DFT results

[r2SCAN+rVV10] bare RuAl(110), Zn atom (bonded to 2 C, and to 2 Ru of the surface) of intact adsorbed ZnMe2, coverage 1.00 per nm² (remark: at best metastable, as a reacted form is lower): bond length Zn-C = 1.99 Å, bond length Zn-Ru (to the surface) = 2.50 Å, height above the adsorbate-free surface's top heavy atom = 2.1 Å